DFT results

[r2SCAN+rVV10//rev-vdW-DF2] NO* + * → N* + O* on Ru(10-11), with * a surface site (remark: the same calculation in rev-vdW-DF2 missed its lab check): transition-state energy relative to the adsorbed reactant = 0.19 eV
[r2SCAN+rVV10//rev-vdW-DF2] the reaction MoOF2* → MoF2* + O* on Mo(110) (remark: the same calculation in rev-vdW-DF2 missed its lab check; the saddle has no imaginary mode on a rigid slab; the barrier may be too low, as DFT didn't follow the whole path): transition-state energy relative to the adsorbed reactant = 0.24 eV
[RPBE//rev-vdW-DF2] the reaction Al(CH3)3I* → Al(CH3)2I* + CH3* on Al-terminated γ-TiAl(110) (remark: only an estimate, as no saddle converged; a reactant or product has no intact minimum; further bonds break past the saddle): transition-state energy relative to the adsorbed reactant = 0.40 eV
[RPBE//rev-vdW-DF2] reaction Rh(MeCp)(chd)* → Rh(cyclo[C(CH2)CHCHCHCH])(chd)* + H* on Rh(111), chd: 1,3-cyclohexadiene (remark: the reactant is unbound in this method, so this means little): transition-state energy relative to the adsorbed reactant = 0.53 eV
[r2SCAN+rVV10//rev-vdW-DF2] Ta(NH3)F5* → TaF5* + NH3* on the N-terminated ε-TaN(10-11) surface (remark: the same calculation in rev-vdW-DF2 missed its lab check; the barrier may be far too high, as the path may not begin at the reactant's lowest pose): transition-state energy relative to the adsorbed reactant = 1.44 eV
[optB88-vdW//rev-vdW-DF2] the reaction AlCl2I* → AlCl2* + I* on Al/Sc-terminated Al3Sc(111) (remark: the same calculation in rev-vdW-DF2 missed its lab check): transition-state energy relative to the adsorbed reactant = 0.10 eV, saddle-point energy with respect to the gaseous reactant = -2.11 eV
[RPBE//rev-vdW-DF2] bond-breaking step that turns adsorbed CHNH2 into adsorbed CHNH plus hydrogen adatom on Hf/N-terminated HfN(100): transition-state energy relative to the adsorbed reactant = 0.50 eV
[rev-vdW-DF2] the reaction CH3NH2* → CH2NH2* + H* on Si-terminated tetragonal WSi2(112) (remark: this method missed its lab check): transition-state energy relative to the adsorbed reactant = 1.65 eV, saddle-point energy with respect to the gaseous reactant = 0.37 eV
[RPBE//rev-vdW-DF2] bond-breaking step that turns adsorbed CH3N(CH3)CH2CHN(CH3)CH3 into adsorbed CH3N(CH3)CH2CHN(CH2)CH3 plus hydrogen adatom on Al/Co-terminated CoAl(110): transition-state energy relative to the adsorbed reactant = 0.53 eV
[r2SCAN+rVV10//rev-vdW-DF2] reaction NiCp2* → Ni(cyclo[CCHCHCHCH])(Cp)* + H* on Ni/Si-terminated NiSi(111) precovered with 1.3 (Cp) per nm², slab cell with a surface area of 1.54 nm² (remark: the same calculation in rev-vdW-DF2 missed its lab check on clean surfaces' barriers): transition-state energy relative to the adsorbed reactant = 0.71 eV, ΔΔE_TS (covered − clean, each vs. gas phase) = 0.17 eV
[r2SCAN+rVV10//rev-vdW-DF2] AlH(CH3)(a) → AlH(a) + CH3(a), IrAl(110), Al/Ir termination (remark: the same calculation in rev-vdW-DF2 missed its lab check; a bond is so stretched that an adsorbate may be little more than its pieces; the barrier may be far too high, as the path may not begin at the reactant's lowest pose; an earlier saddle may be higher): transition-state energy relative to the adsorbed reactant = 1.50 eV
[RPBE//rev-vdW-DF2] reaction Co(iPr-dad)* → Co* + iPr-dad* on Co/Si-terminated CoSi(100), iPr-dad: 1,4-diisopropyl-1,4-diazabutadiene (remark: the barrier may be too low, as DFT didn't follow the whole path; a much lower path may exist): transition-state energy relative to the adsorbed reactant = 1.76 eV
[rev-vdW-DF2] the reaction Ir(cyclo[CCHCHCHCH])(CH2CHCHCH2)* → Ir(CH2CHCHCH2)* + cyclo[CCHCHCHCH]* on Ir(111) (remark: this method missed its lab check; the saddle has no imaginary mode on a rigid slab): transition-state energy relative to the adsorbed reactant = 1.17 eV
[optB88-vdW//rev-vdW-DF2] bond-breaking step that turns adsorbed Ti(C6H6)(NH3) into adsorbed Ti(C6H6)(NH2) plus hydrogen adatom on N/Ti-terminated TiN(100) (remark: the same calculation in rev-vdW-DF2 missed its lab check): transition-state energy relative to the adsorbed reactant = 0.41 eV
[r2SCAN+rVV10//rev-vdW-DF2] cleavage of hydrogen from surface-bound CH2NH2, with CH2NH and H both staying adsorbed, on Al3Ta(110) terminated by aluminum (remark: the same calculation in rev-vdW-DF2 missed its lab check): transition-state energy relative to the adsorbed reactant = 1.23 eV
[rev-vdW-DF2] reaction Mo(OH)* → Mo* + OH* on Mo/Si-terminated tetragonal MoSi2(110) (remark: this method missed its lab check): transition-state energy relative to the adsorbed reactant = 0.87 eV
[RPBE//rev-vdW-DF2] reaction CH3* → CH2* + H* on Al-terminated θ-CuAl2(001) precovered with 4.1 CH3 per nm², slab cell with a surface area of 1.46 nm² (remark: the surface itself rearranges): transition-state energy relative to the adsorbed reactant = 1.58 eV, ETS − E(separately adsorbed products) = 1.71 eV, ΔΔE_TS (covered − clean, each vs. gas phase) = 0.03 eV
[r2SCAN+rVV10//rev-vdW-DF2] reaction cyclo[CH2CH2CH2CHCHCH]* → chd* + H* on Al-terminated Al3Ti(110), chd: 1,3-cyclohexadiene (remark: the same calculation in rev-vdW-DF2 missed its lab check): transition-state energy relative to the adsorbed reactant = 1.31 eV
[r2SCAN+rVV10//rev-vdW-DF2] the reaction cyclo[C(CH2CH3)(SiH3)CHCHCHCH]* → cyclo[C(CH2CH3)(SiH2)CHCHCHCH]* + H* on Si-terminated IrSi(011) (axes b < a < c) (remark: the same calculation in rev-vdW-DF2 missed its lab check; a much lower path may exist; it probably has a faster way to split; only an estimate, as no saddle converged): transition-state energy relative to the adsorbed reactant = 1.34 eV, saddle-point energy with respect to the gaseous reactant = -0.77 eV
[optB88-vdW//rev-vdW-DF2] the reaction dmbd* → CH3C(CH)C(CH2)CH3* + H* on Ru/Si-terminated CsCl-type RuSi(110), dmbd: 2,3-dimethylbutadiene (remark: the same calculation in rev-vdW-DF2 missed its lab check): transition-state energy relative to the adsorbed reactant = 1.29 eV, saddle-point energy with respect to the gaseous reactant = -0.12 eV
[r2SCAN+rVV10//rev-vdW-DF2] SiHCH2CHCH2* → CH2CHCH2* + SiH* step on Si-terminated RhSi(011), MnP prototype, with b < a < c (remark: the same calculation in rev-vdW-DF2 missed its lab check): transition-state energy relative to the adsorbed reactant = 0.49 eV
[optB88-vdW//rev-vdW-DF2] decomposition of surface-bound SiH to H* and Si* on Si-terminated CoSi2 (111) (remark: the same calculation in rev-vdW-DF2 missed its lab check): transition-state energy relative to the adsorbed reactant = 0.84 eV